DFT results

When the (001) surface plane of Al2Ge2O7 in C2/c (thickness t = 4.6 Å) is calculated with SCAN, the EA is 2.96 eV.
We ran GGA-PBEsol on the (100) surface of Zn3SSeTe in Imm2 (8.1 Å film) and found that its EA is 3.74 eV.
When the (100) surface plane of Pb4S3Se in Pmmn (thickness t = 8.4 Å) is calculated with GGA-PBEsol, the EA is 3.46 eV.
We ran GGA-PBEsol on a (001)-oriented film of LiYbO2 (thickness of about 7 Å, with substitution of the outermost Yb by Er) (remark: 4f levels left out) and found that its EA is 3.18 eV.